Simulation summary

compound & space group & system & functional & remark & result \\
\hline
YLa3O & Pm-3m & - & AM05 & without LO-TO splitting & maximum zone-center phonon frequency (no LO-TO splitting) 284 cm^-1 \\
Ga4NP2Sb & P3m1 & -1% [1-100] uniaxial strain & r2SCAN & without LO-TO splitting & maximum zone-center phonon frequency (no LO-TO splitting) 602 cm^-1 \\
ordered W3Ge0.5Si0.5 & Pm-3 & - & r2SCAN & - & theoretical density 16.60 g/cm^3; average nearest-neighbor distance 2.532 Å; unit-cell edge length a 4.938 Å; ⟨dNN⟩ (Ge site, 12-fold coordination) 2.763 Å \\
Sn3Ge2C & I-4m2 & -2% [001] uniaxial strain & r2SCAN & - & mean atomic volume 23.9 Å³ per atom \\
Sn3Hg5Se8 & R-3m & - & vdW-DF-cx & - & average DOS within approximately ±0.4 eV of the Fermi level 0.315 states/eV per atom \\
SrVF6 & R-3m & -1% biaxial strain in the (11-20) plane & HSE06 & doubtful: the cells may differ in a second way, such as a distortion that only some of them made, so their differences needn't come from the stated change; without LO-TO splitting & maximum zone-center phonon frequency (no LO-TO splitting) 645 cm^-1 \\
Sn4Ge7Si & P3m1 & -3% isotropic strain within the (0001) plane & HSE06 & - & mean atomic volume 25.3 Å³ per atom \\
Zr2As & I4/mmm & external pressure of 8 GPa & r2SCAN & - & unit-cell edge length a 3.869 Å; cell length c 14.96 Å; theoretical density 7.635 g/cm^3; average nearest-neighbor distance 2.730 Å; distance from arsenic to the closest atom in its first coordination shell 2.727 Å; longest As bond length in the first coordination shell 2.834 Å \\
InCuPd2 & P4/mmm & at the lattice parameters of Ag2CuIn & HSE06 & doubtful & average Fermi velocity 7.358 10⁵ m/s \\
CaMg2Te3 & Immm & - & PBEsol & - & static relative permittivity 21.9 \\
Sr2CN2F2 & P-3m1 & +0.5% [1-100] uniaxial strain & HSE06 & - & computed direct band gap 4.956 eV; energy relative to the unstrained structure 0.093 meV per atom; applied uniaxial stress (σ > 0 for tension) 0.352 GPa \\
AlAgMg2Se4 & I-42m & +1.6% isotropic strain within the (001) plane & TPSS & - & computed direct band gap 1.955 eV \\
Mg2SrO3 & Immm & - & PBEsol & - & theoretical density 4.194 g/cm^3; average nearest-neighbor distance 2.123 Å; unit-cell edge length a 3.334 Å; b lattice parameter 4.140 Å; cell length c 10.57 Å; ⟨dNN⟩ (Sr site, 8-fold coordination) 2.673 Å \\
Sn3Si3N8 & R-3m & - & HISS+SOC & - & computed direct band gap 4.131 eV; hole conductivity effective mass (directional harmonic mean) 1.045 m_e; VRH shear modulus G 166.1 GPa; Young's modulus E in the Hill approximation 413.9 GPa; elastic tensor component C11 524.0 GPa; elastic tensor component C12 157.5 GPa \\
Cu2BeGeSeS3 & Cm & - & PET-OMAD-S (machine-learned potential) & - & K0 82 GPa \\
Ca2Li2PAs & P-6m2 & - & LDA & - & lowest q = 0 optical phonon frequency ν_opt (minus sign if imaginary) 58.91 cm^-1 \\